Calculated properties

orthorhombic GaZnLa3 in Cmcm by DFT (r2SCAN) → ρλ product along the least favorable axis 48.5 ×10⁻¹⁶ Ω m², spin polarization of the current 13 %
tetragonal SnNi5P in P4/mmm by DFT (r2SCAN) → elastic constant C11 277 GPa, elastic constant C12 160 GPa, elastic constant C13 148 GPa, elastic constant C33 279 GPa, elastic constant C44 70.2 GPa, elastic constant C66 74.1 GPa
NdRhH6 in R-3m by DFT (r2SCAN) → rhodium electric field gradient (Vzz) -1.50 ×10²¹ V/m², asymmetry parameter of the electric field gradient at Rh 0.00, hydrogen electric field gradient (Vzz) 1.06 ×10²¹ V/m², asymmetry parameter of the electric field gradient at H 0.33, H quadrupolar coupling constant CQ (absolute value) 0.073 MHz, frequency of the uppermost H NQR line 0.061 MHz
rhombohedral SbAsP2 in R3m by hybrid DFT (HSE06) → computed Eg (with SOC) 0.00 eV